We ran DFT (r2SCAN) on a Ga atom (bonded to 4 O; 3.81 Å from the defect) at interstitial H (charge -1; as a hydroxyl; nearest metals Ga at 2.3 Å, In at 2.6 Å, Zn at 3.0 Å, Ga at 3.1 Å and In at 3.1 Å) in amorphous InGaZnO4 of low density (4.75 g/cm³) (remark: such values missed their lab check; a learned potential made the glass; metals trap two of the electrons, and in HSE06 such forms are almost never as stable as charge +1) and found that its ⁷¹Ga quadrupole coupling constant (C_Q) is 15.1 MHz and its EFG asymmetry parameter η is 0.46.